First-principles data

Ba₂CuOsO₆ (I4/mmm); r²SCAN+U; interband ε2 at 3 eV 6.1; interband ε2 at 5 eV 1.3
Y₂CuGa (P4/mmm); DFT-r2SCAN; interband ε2 at 0.5 eV 22; interband ε2 at 0.75 eV 20; interband ε2 at 1 eV 22; interband ε2 at 1.25 eV 25; interband ε2 at 1.5 eV 28; interband ε2 at 2 eV 18
Sr₂PdPt₃Si₄ (P4̄m2); DFT-r2SCAN; interband ε2 at 3 eV 6.7; interband ε2 at 5 eV 5.8
Zr3IrCu2 (Cmmm); DFT-r2SCAN; interband ε2 at 0.5 eV 64; interband ε2 at 0.75 eV 54; interband ε2 at 1 eV 51; interband ε2 at 1.25 eV 35; interband ε2 at 1.5 eV 30; interband ε2 at 2 eV 16